[r2SCAN+rVV10] H-terminated Si(100)-(2×1) (one H per dimer atom), band of the bend of CH bonded to two C and Ru (mixed with the C-C stretch of CH bonded to two C and Ru; the 4th highest in wavenumber of 6 such; 2 modes per cell) at the reacting site after the step Si-H* + RuCp2 → Si-Ru(C5H5)* + CpH, 1.2 nm² cell (remark: not checked against measurements; this method's intensities are noisy on Si and Ge, and weak ones by twofold or more; the product may have lower forms): infrared band strength per cell for out-of-plane polarisation = 2.5 km/mol